Computed values

Task: estimate the HSE06//r²SCAN+rVV10 result for the removal of one surface atom as GaF3(g) on restructured amorphous InGaZnO₄ surface bearing OH groups following uptake of 6.9 HF per nm² (lateral cell area of 1.16 nm²) (remark: not checked against measurements; a rebuilt layer, which a real surface needn't reach; an upper bound; one patch of a glass that a learned potential made).
Answer: ΔE_removal at the most favorable site found, with any ligands drawn from the surface 3.41 eV

Q: What does r²SCAN+rVV10 give for the N_Te–V_Te complex with the vacancy across the layer in free-standing monolayer 2H-MoTe₂ (remark: such values missed their lab check)?
A: The trap level Et − Ev (−/2−) is 1.79 eV, the trap depth Ec − Et (−/2−) is -0.61 eV and the (-1/-2) charge transition level relative to the vacuum level is -3.29 eV.

Q: What does BEEF-vdW on rescaled rev-vdW-DF2 geometries give for F in place of one W atom 5.1 Å below the Si-terminated tetragonal WSi2(112) surface (F relaxes off the site) (remark: the same calculation in rev-vdW-DF2 missed its lab check on pure metals)?
A: The F_W defect formation energy with chemical potentials fixed by gas-phase HF minus ½ H₂ for F and the elemental solid for W is 3.98 eV.

Q: What does r2SCAN meta-GGA give for an O atom (neighbours Ga at 1.91 Å (which has 3 O), In at 2.20 Å (6 O), In at 2.22 Å (5 O), In at 2.31 Å (6 O); 2.61 Å from the defect) at an O vacancy holding one H (charge -1; as H on metal; the missing O was bonded to 2 In and 1 Ga; nearest metals In at 1.7 Å, In at 1.8 Å, In at 2.1 Å, In at 3.0 Å and In at 3.6 Å) in amorphous In-Ga-Zn oxide (In:Ga:Zn = 4:1:1) (remark: not checked against measurements; a learned potential made the glass; it may ionize in a larger cell; metals trap two of the electrons, and in HSE06 such forms are almost never as stable as charge +1; without the cell's charged background, about 0.2 eV higher per unit of positive charge; with the core hole its sign may differ)?
A: The O 1s binding energy shift in the initial-state approximation, relative to the O mean in the pristine film is 0.32 eV and the initial-state O 1s core-level binding energy shift relative to the same atom in the defect-free structure is 0.38 eV.

Task: estimate the RPBE result for one W adatom on the Cu(111) surface biaxially compressed by 1.5% (remark: not checked against measurements).
Answer: activation energy for adatom hopping along the easiest direction 0.018 eV

Task: estimate the r²SCAN ΔSCF result for an O atom (of a hydroxyl; neighbours Zn at 2.02 Å (which has 4 O), In at 2.29 Å (6 O), Zn at 2.32 Å (5 O); H at 0.970 Å; 0.97 Å from the defect) at interstitial H (charge +1; as a hydroxyl; nearest metals Zn at 2.3 Å, Zn at 2.6 Å, Zn at 2.7 Å, In at 2.8 Å and In at 2.8 Å) in amorphous multicomponent oxide with In, Ga and Zn cations in a mole ratio of 4:2:3 (remark: a learned potential made the glass; without the cell's charged background, about 0.2 eV higher per unit of positive charge).
Answer: O 1s BE shift vs. mean O BE of the defect-free film 1.75 eV

Q: What does harmonic transition-state theory on r²SCAN+rVV10//rev-vdW-DF2 give for the reaction Hf(MeCp)(NH2)* → Hf(MeCp)(NH)* + H* on Hf/N-terminated HfN(100) (remark: the same calculation in rev-vdW-DF2 missed its lab check on barriers; the program warned about an electronic state; the barrier may be too low, as DFT didn't follow the whole path)?
A: The base-10 logarithm of the forward reaction rate constant in s⁻¹ at 200 °C is 6.2, the base-10 logarithm of the forward reaction rate constant in s⁻¹ at 300 °C is 7.3, the base-10 logarithm of the forward reaction rate constant in s⁻¹ at 400 °C is 8.1 and the lg(k_rev/s⁻¹) at 300 °C, site-normalised, unit coverages is 2.2.

Q: What does optB88-vdW//rev-vdW-DF2 give for I overlayer of adatoms on Si-terminated Mo₅Si₃(110) (simulation cell of 1.01 nm² in the surface plane) (remark: not checked against measurements)?
A: The average formation energy per adsorbate at a coverage of 1.0 nm⁻², relative to gas-phase I2 is -1.98 eV, the average formation energy per adsorbate at a coverage of 2.0 nm⁻², relative to gas-phase I2 is -1.96 eV, the average formation energy per adsorbate at a coverage of 3.0 nm⁻², relative to gas-phase I2 is -1.93 eV, the average formation energy per adsorbate at a coverage of 4.0 nm⁻², relative to gas-phase I2 is -1.76 eV, the average formation energy per adsorbate at a coverage of 5.0 nm⁻², relative to gas-phase I2 is -1.66 eV and the average formation energy per adsorbate at a coverage of 6.0 nm⁻², relative to gas-phase I2 is -1.59 eV.

Q: What does r²SCAN-D4//ωB97X-D3(BJ) give for the gas-phase ion-pair formation e⁻ + SiMe3(acac) → SiMe3⁺ + acac⁻ + e⁻ (acac: acetylacetonato) (remark: not checked against measurements)?
A: The thermodynamic energy threshold E_thr at 0 K is 7.54 eV.

Task: estimate the DD-PBE0 on HSE06 geometries result for a substitutional nickel impurity at the hafnium site in m-HfO₂ (charge +1, spin 1/2, about C1 symmetry, nucleus: Hf with 7 O at 2.04 to 2.37 Å, 2.37 Å from the atom with the most spin) (remark: a lower, rearranged state exists; the ground state is unsure).
Answer: ∫(ρ↑ − ρ↓) dV over the atom's Voronoi cell -0.009 electrons

Task: estimate the r2SCAN meta-GGA result for a substitutional cadmium impurity at the silicon site in alpha-quartz SiO₂ (P3₂21, #154) (spin magnetic moments of 1 and 0 μB in charge states +1 and 0, respectively) (remark: it has rearranged away from the named sites; the same atoms are lower as another defect; this method missed its lab check).
Answer: trap level Et − Ev (+/0) 0.63 eV and trap depth Ec − Et (+/0) 5.97 eV

Task: estimate the ωB97X-D3(BJ) result for gaseous AsClBr⁺ (singlet, cation of: bromochloroarsenic).
Answer: net atomic charge of arsenic in the Hirshfeld scheme 0.67 e, net atomic charge of chlorine in the Hirshfeld scheme 0.12 e and net atomic charge of bromine in the Hirshfeld scheme 0.21 e